Simulation summary

Task: estimate the r2SCAN meta-GGA result for half-Heusler SnIrTi.
Answer: Ti 3d orbital occupancy per atom 2.7, occupied Ti 3d band center relative to the Fermi level -1.67 eV, Ir 5d orbital occupancy per atom 8.1, occupied Ir 5d band center relative to the Fermi level -2.82 eV, Sn 5s orbital occupancy per atom 1.4 and occupied Sn 5s band center relative to the Fermi level -7.75 eV

Task: estimate the r2SCAN meta-GGA result for NiMo$_{2}$P (C2/m, monoclinic).
Answer: elastic tensor component C$_{11}$ 439 GPa, elastic tensor component C$_{12}$ 214 GPa, elastic tensor component C$_{13}$ 163 GPa, elastic tensor component C$_{22}$ 386 GPa, elastic tensor component C$_{23}$ 192 GPa and elastic tensor component C$_{33}$ 420 GPa

Q: What does r²SCAN+rVV10 give for MnAsTe4 (P2/m)?
A: The ⟨V$_{Bader}$⟩(Mn) is 12.1 Å³, the ⟨V$_{Bader}$⟩(As) is 19.5 Å³ and the ⟨V$_{Bader}$⟩(Te) is 33.6 Å³.

Q: What does r2SCAN meta-GGA give for NiZn (C2/m)?
A: The electric field gradient V$_{zz}$ at Ni is 1.82 ×10²¹ V/m², the EFG asymmetry (Ni) is 0.15, the Ni quadrupolar coupling magnitude is 7.13 MHz, the highest ν$_{NQR}$(Ni) is 3.58 MHz, the electric field gradient V$_{zz}$ at Zn is -3.22 ×10²¹ V/m² and the EFG asymmetry (Zn) is 0.10.

Q: What does r²SCAN+U give for EuLiGe$_{2}$ (Pnma, orthorhombic)?
A: The mean Eu spin magnetic moment including the spin polarization it induces is 7.12 Bohr magnetons.

Task: estimate the r2SCAN meta-GGA result for Ga$_{3}$Ag$_{8}$Ca$_{3}$ (Immm, orthorhombic).
Answer: calcium 3d density of states at the Fermi energy per eV per calcium atom 0.48, silver 4d density of states at the Fermi energy per eV per silver atom 0.052, gallium 4s density of states at the Fermi energy per eV per gallium atom 0.088 and gallium 4p density of states at the Fermi energy per eV per gallium atom 0.68

Q: What does r²SCAN+rVV10 give for PbCs$_{2}$Br$_{3}$Cl (Immm, orthorhombic)?
A: The ⟨V$_{Bader}$⟩(Cs) is 41.9 Å³, the ⟨V$_{Bader}$⟩(Pb) is 23.2 Å³, the ⟨V$_{Bader}$⟩(Br) is 45.2 Å³ and the ⟨V$_{Bader}$⟩(Cl) is 34.2 Å³.

Task: estimate the HSE06 hybrid DFT result for Hg$_{2}$Cs$_{2}$GeBr$_{4}$ (I4/mmm, tetragonal).
Answer: calculated direct gap E$_{g}$^dir 0.61 eV, calculated band gap including spin-orbit coupling 0.14 eV and calculated E$_{g}$^dir (with SOC) 0.52 eV

Task: estimate the r2SCAN meta-GGA result for VCo3In2 (P4/mmm).
Answer: In 5p orbital occupancy per atom 2.5 and occupied In 5p band center relative to the Fermi level -3.98 eV

Task: estimate the r2SCAN meta-GGA result for VCr$_{2}$Te$_{4}$ (Cm, monoclinic).
Answer: Te 5p orbital occupancy per atom 4.5 and occupied Te 5p band center relative to the Fermi level -3.11 eV

Q: What does r2SCAN meta-GGA give for gamma-Zn$_{11}$Co$_{2}$?
A: The Co 3d orbital occupancy per atom is 8.2, the occupied Co 3d band center relative to the Fermi level is -1.63 eV, the Zn 3d orbital occupancy per atom is 10 and the occupied Zn 3d band center relative to the Fermi level is -7.74 eV.

Task: estimate the r2SCAN meta-GGA result for GaInCu$_{2}$Se$_{4}$ (I-4, tetragonal).
Answer: Ga quadrupolar coupling magnitude 1.52 MHz, highest ν$_{NQR}$(Ga) 0.762 MHz, electric field gradient V$_{zz}$ at Se -16.1 ×10²¹ V/m² and EFG asymmetry (Se) 0.70

Q: What does r2SCAN meta-GGA give for TbPd2Ge2 (I4/mmm)?
A: The modulus of rigidity (G) is 40.5 GPa, the modulus of elasticity is 110 GPa, the lateral contraction ratio ν is 0.35, the ρ$_{calc}$ is 9.44 g/cm³, the hydrostatic bulk modulus is 123 GPa and the A$_{U}$ is 0.34.

Q: What does r2SCAN meta-GGA give for CeHSe (P6$_{3}$/mmc, hexagonal)?
A: The electron effective mass in the ab plane is 0.97 m0 and the electron m* (∥ c) is 0.89 m0.

Q: What does r2SCAN meta-GGA give for Al$_{6}$Ga$_{12}$Mg (R-3, rhombohedral)?
A: The ε$_{2}$ at 0.5 eV excluding the intraband (Drude) term is 334, the ε$_{2}$ at 0.75 eV excluding the intraband (Drude) term is 162, the ε$_{2}$ at 1 eV excluding the intraband (Drude) term is 96, the ε$_{2}$ at 1.25 eV excluding the intraband (Drude) term is 60, the ε$_{2}$ at 1.5 eV excluding the intraband (Drude) term is 38 and the ε$_{2}$ at 2 eV excluding the intraband (Drude) term is 16.

Task: estimate the r2SCAN meta-GGA result for InZrHfSc (P4/nmm, tetragonal).
Answer: ΔH$_{f}$ -0.2 eV per atom